First-principles data

At the one-shot HSE06 on r2SCAN+rVV10 orbitals and geometries level, a slab model of the orthorhombic Pca21 ZrO₂ (101) surface (free-standing, 16 cation layers) (polar axis ∥ c, adsorbate-free, P+ and P− faces refer to the as-cut slab) (remark: not checked against measurements; the film left that phase as it relaxed, and what it became depends on the search; the k-mesh can miss a band edge) shows an ionization potential of the positively poled surface of 7.16 eV, an ionisation potential at the negatively polarised face of 7.16 eV, an electron affinity χ of the positively poled surface of 1.96 eV, an electron affinity χ of the negatively poled surface of 1.96 eV and a calculated electronic band gap (counting any surface states) of 5.20 eV. According to r2SCAN+rVV10, an unsupported 5-cation-layer HfO₂ (111) slab cleaved from the centrosymmetric orthorhombic Pbcn phase (4.9 × 5.7 × 5.2 Å cell setting, +1.5% equibiaxial strain, adsorbate-free) (remark: not checked against measurements; the k-mesh can miss a band edge) has an E_vac − E_VBM averaged over both surfaces of 6.94 eV, a depth of the conduction band minimum below the vacuum level, averaged over both faces of 2.51 eV and a calculated electronic band gap (counting any surface states) of 4.43 eV. At the r2SCAN+rVV10 level, a free-standing (110) slab of tetragonal (P42/nmc) Hf₀.₅Zr₀.₅O₂ with 4 cation layers (indexed with a = 3.6 Å, b = 3.6 Å, c = 5.2 Å, alternating Hf/Zr layers, coverage of 2 H₂O per 26 Å² surface cell on each side) (remark: the same calculation in HSE06 missed its lab check; sensitive to the arrangement of H; the k-mesh can miss a band edge) shows an ionization energy from the bulk VBM averaged over both surfaces of 5.91 eV.